Simulation summary

the first transition state in the aqueous oxidation of the Si-Sb bond of Si(OH)3-SbH2 (a cluster model of antimony-doped silicon) by HO2⁻ (3 further explicit waters, etchant at 1 mol/L, multistep oxidation; at this point: Si-O forms) was studied in B3LYP-D4/C-PCM, where its Si–Sb(leaving group) distance equals 2.593 Å, its imaginary-mode frequency ν_i (magnitude) equals 114 cm^-1, its bond-forming Si–O distance equals 2.335 Å and its angle between the incoming and leaving groups at the reaction center equals 78 degrees. Within B3LYP-D4/C-PCM, the second transition state in the aqueous oxidation of the Si-Sb bond of SiH2(OH)-SbH2 (a cluster model of antimony-doped silicon) by H2O2 with HCl (3 further explicit waters, etchant at 1 mol/L, its parts already together, multistep oxidation; at this point: Sb-O forms, Si-Sb breaks, O-O breaks and 3 H transfers) is found to have a Si–Sb(leaving group) distance of 2.703 Å and an imaginary-mode frequency ν_i (magnitude) of 548 cm^-1.